DFT results

1. hexagonal TbH3O3(0001) slab [P63/m, #176], slab thickness = 8.8 Å: HSE net spin moment 0.86 μB per atom
2. AsSeCl [P3m1, #156]: rSCAN electron effective mass m* 0.30 m_e
3. K2MnCl4Br2(101) slab [I4/mmm, #139], slab thickness = 5.7 Å: vdW-DF-C09 theoretical energy gap 1.07 eV
4. Hf3Co2Zn3 [P31m], neutral Co vacancy, 24-atom cell: TM N(E) within ~0.4 eV of EF 0.658 states/eV per atom
5. Ba2Sc2Au2Te3Se3 [Pm, #6]: PET-MAD-S 1.6 (machine-learned potential) polycrystalline shear modulus in the Voigt-Reuss-Hill approximation 21.74 GPa, E_Hill 55.93 GPa, Γ-point frequency of the computational cell's topmost phonon branch 243.1 cm^-1, E_mix (ref. BaScAuTe3 and BaScAuSe3, both P21/m) 50.78 meV atom⁻¹, isotropic Poisson ratio (VRH) 0.286, polycrystalline longitudinal sound velocity 3.334 km s⁻¹
6. Zr2Co2Sn(100) slab [P4/mbm, #127], slab thickness = 14.2 Å: HSE theoretical energy gap 0.00 eV
7. body-centered tetragonal In, substitutional gallium impurity (GaIn), 1/32 substitution: HSE N(E) within ~0.4 eV of EF 0.376 states/eV per atom
8. CaFe2SiP [I4mm], (100) surface, 3.9 Å film: HSE (remark: doubtful: it includes the strain energy of another functional's geometry) E_surf 0.66 J/m2